Simulation summary

According to r2SCAN meta-GGA, NbC in P-6m2 has a density of states within about 0.2 eV of the Fermi energy of 0.785 states/eV per atom, a mean magnitude of the group velocity on the Fermi surface of 3.721 10⁵ m/s, a directionally averaged bare plasma frequency of 5.393 eV, a Drude ħω_p (ab-plane component) of 5.626 eV, an ω$_{p}$ ∥ c of 4.893 eV and an orientation-averaged ρλ product of 7.203 10⁻¹⁶ Ω m². According to revPBE, Sm-type Li (+3.38% shear, axes [11$\bar{2}$0] and [0001]) has a density of states within about 0.2 eV of the Fermi energy of 0.498 states/eV per atom and a mean magnitude of the group velocity on the Fermi surface of 7.801 10⁵ m/s.